Computed values

DFT (LDA) predicts that rutile TiO2 with 4 Ga for Ti and 4 Sb for Ti in 8 formula units (lowest arrangement found, stress-free, space group P-421m, the ideal rutile cell's axes a ≤ b) (remark: not checked against measurements) has an a of 4.576 Å, a b lattice parameter of 4.576 Å, a cell length c of 3.041 Å and a volume per f.u. of 31.84 Å^3.

HISS predicts that Sn on Ga's site next to interstitial H in InGaZnO4 in P2/m (with its cations ordered, net spin 1 μB at charge +1 and 0 μB at charge 0, in a metastable form at charge 0) (remark: one charge is never the lowest (negative U); the pair isn't bound at some charges; such values missed their lab check) has an energy released on relaxing charge state +1 from the equilibrium geometry of charge state 0 to its own of 1.55 eV.